Q: What does r2SCAN give for Ti4Ta4W3 (C2/m)?
A: The density of states within about 0.4 eV of the Fermi level is 1.036 states/eV per atom.

Task: estimate the SOGGA result for YNi2Cu (R-3m) (remark: doubtful: it includes the strain energy of another functional's geometry).
Answer: formation energy -0.22 eV per atom

Task: estimate the r²SCAN+D3(BJ) result for Ta2Nb2SeS11 (Pm) (remark: doubtful: the gap is so narrow that the bands may be crossed or inverted).
Answer: theoretical band gap 0.06 eV

Q: What does PBEsol give for TlPtAsO6 (P312)?
A: The formation energy is -0.91 eV per atom.

Task: estimate the HISS result for the (100) surface plane of BaPdO3 (C2/m) (4.9 Å slab).
Answer: theoretical band gap 3.73 eV

Task: estimate the PET-OMAD-S (machine-learned potential) result for KNaTl2Cl8 (I-4).
Answer: transverse speed of sound in a polycrystal 1.016 km/s and elastic Debye temperature 112.2 K

Q: What does r²SCAN+rVV10 give for an Ir_Zr center in CdI2-type zirconium ditelluride (1 in every 9 substituted)?
A: The density of states within about 0.4 eV of the Fermi level is 0.237 states/eV per atom.

Task: estimate the HSE06 result for the (100) surface plane of LaPd4Sn2 (P42/mnm) (12.0 Å slab) (remark: doubtful: it includes the strain energy of another functional's geometry).
Answer: surface energy 1.29 J/m²

Task: estimate the HSE06 result for K5RbAu2Br4 (C2).
Answer: shear modulus (Hill average) 6.78 GPa, Young's modulus (Hill average) 17.21 GPa, energy of mixing from Rb3AuBr2 and K3AuBr2 in the Immm structure 1.795 meV/atom, Poisson's ratio (Hill average) 0.269, longitudinal speed of sound in a polycrystal 2.466 km/s and transverse speed of sound in a polycrystal 1.386 km/s

Task: estimate the PBEsol result for a Bi_Ti center in UTi2O6 (C2/m) (1 in every 8 substituted) (remark: doubtful).
Answer: density of states within about 0.4 eV of the Fermi level 0.721 states/eV per atom and spin polarisation near the Fermi level 77.90 %

Q: What does PBEsol give for a Co_Fe center in WFe2Ni (P4/mmm) (1 in every 16 substituted)?
A: The substitution energy is -0.09 eV.

Q: What does optPBE-vdW give for the (110) surface plane of Cs2KIrF6 (Fm-3m) (12.8 Å slab) (remark: doubtful: it includes the strain energy of another functional's geometry)?
A: The surface energy is 0.51 J/m².